DFT results

- a-HfO2 (6.7 OH/nm²), reaction O-H* + MoO2Cl2 → O-MoO2Cl* + HCl at a full inhibitor layer of butanethiol (bound by BuSH + OH* → C4H9S* + H2O; 3.3 per nm²), 1.19 nm² cell: r2SCAN+rVV10 (remark: not checked against measurements; one patch of a glass that a learned potential made; the top may be a constrained point on the way into the layer) transition-state energy (relative to the separated reactants) -0.27 eV, shift of the transition-state energy by the inhibitor (inhibited less uninhibited surface, each at its best site) 0.84 eV
- a-SiO2 (4.1 OH/nm²), reaction toluidine → C7H8N* + H* (by N-H scission, opening one of the surface's Si-O bonds; toluidine = p-toluidine), 1.45 nm² cell: ωB97M-V//r2SCAN+rVV10 (remark: not checked against measurements; one patch of a glass that a learned potential made; the slab has a lower form) reaction energy (from the separated reactants to the adsorbed products) -0.34 eV